Simulation summary

Calculations on the (010) surface of ZrTiGe2O8 in Cmm2 (9.8 Å film) with DFT (LDA) yield an E_vac − E_VBM of 7.33 eV.
With DFT (LDA), we obtain for the neutral point defect V_Ge (next to 2 C) in Ge3C2 in Imm2 (supercell of 30 atoms, under germanium-rich conditions) (remark: doubtful: it includes the strain energy of another functional's geometry) a defect formation enthalpy ΔHf of 1.01 eV.
Calculations on a (11-20)-oriented Ti2Se3 surface in R-3c (12.5-Å-thick slab) with DFT-PBEsol yield an electronic DOS in a window of about ±0.2 eV centered on the Fermi energy of 0.786 states/eV per atom.
With r2SCAN+rVV10+SOC, we obtain for Cd2GeAs4 in Pnma (remark: doubtful: it includes the strain energy of another functional's geometry) a formation energy of -0.13 eV/atom.
Calculations on Zr2InAl in I4/mmm with DFT-r2SCAN yield a cell volume per atom of 20.6 Å³/atom.
With DFT-PBEsol, we obtain for a (110)-oriented CuAl4 surface in I4/mmm (8.0-Å-thick slab) a work function of 4.42 eV.
Calculations on a (11-20)-oriented Hf2AlN surface in R-3m (9.5-Å-thick slab) with SevenNet-0 (machine-learned potential) yield a surface energy γ of 1.68 J/m^2.
Calculations on Zr3Ti2S10 in C2/m with HISS (remark: doubtful) yield an electron effective mass m* of 0.84 m_e.
With DFT-r2SCAN, we obtain for MgZn2WN4 in I-42m a lattice parameter a of 4.699 Å and a c-axis lattice parameter of 8.964 Å.
Calculations on the (100) surface of ZrMnGe in I4/mmm (11.3 Å film) with DFT-HSE06 yield an electronic DOS in a window of about ±0.2 eV centered on the Fermi energy of 0.445 states/eV per atom, a near-EF spin polarization of -3.85 % and a maximum site-projected spin moment of 4.532 μ_B.
Calculations on the neutral point defect Ni_Ta in TaNi5 in F-43m (24 atoms per supercell) with DFT (LDA) (remark: doubtful) yield a total spin magnetic moment of the cell of 0.013 μ_B and a maximum site-projected spin moment of 0.004 μ_B.
Calculations on the (100) surface of SrRhCoAs2 in I-4m2 (5.9 Å film) with DFT-r2SCAN yield a work function of 4.02 eV.
Calculations on the (001) surface of Fe2Pd8Sb in C2/m (11.8 Å film) with DFT-HSE06 yield a net spin moment of 0.74 μB per atom.
With DFT-HSE06, we obtain for Ge substituting for Sn in Nb6FeSn2 in P31m (1 in 6) an energy of substitution of -1.13 eV.
With BLYP, we obtain for a neutral Ni-on-Hf antisite in HfRuNiSi2 in I-4m2 (25-atom cell, from the pure elements) (remark: doubtful: it includes the strain energy of another functional's geometry) a defect formation enthalpy ΔHf of 2.02 eV.
With r2SCAN+D3(BJ), we obtain for the point defect Bi_S (site 2 of 2) in a sheet of Sn3S5Se (site fraction 1/20) a total spin magnetic moment of the cell of 1 μ_B and a maximum site-projected spin moment of 0.306 μ_B.